Simulation summary

Within PBEsol, randomly located titanium vacancy defects (V_Ti) in TiC [Fm3̄m, No. 225] (c = 5.8/100 per lattice site, or 12% relative to Ti sites only) (remark: many defects may have changed form on relaxing; some light atoms bonded to each other) is found to have an rms displacement u_rms of atoms from their lattice sites of 0.25 Å and a largest principal strain against the perfect crystal at equal volume (in any cell, uncertain by up to 2 points) of 0.4 %.

Within PBEsol, randomly placed Al vacancies in Al3Zr [Pm-3m] (5.8 per 100 lattice sites, or 8% of the Al sites) is found to have an rms displacement u_rms of atoms from their lattice sites of 0.05 Å and a largest principal strain against the perfect crystal at equal volume (in any cell, uncertain by up to 2 points) of 0.2 %.

Randomly located zirconium vacancy defects (V_Zr) in ZrN [Fm3̄m, No. 225] (c = 12.0/100 per lattice site, or 24% relative to Zr sites only) was studied in PBEsol, where its rms displacement u_rms of atoms from their lattice sites equals 0.27 Å and its largest principal strain against the perfect crystal at equal volume (in any cell, uncertain by up to 2 points) equals 1.1 %.

Randomly placed Ni vacancies in Ni2Al3 [P-3m1] (6.0 per 100 lattice sites, or 15% of the Ni sites) was studied in PBEsol, where its rms displacement u_rms of atoms from their lattice sites equals 0.05 Å and its largest principal strain against the perfect crystal at equal volume (in any cell, uncertain by up to 2 points) equals 0.3 %.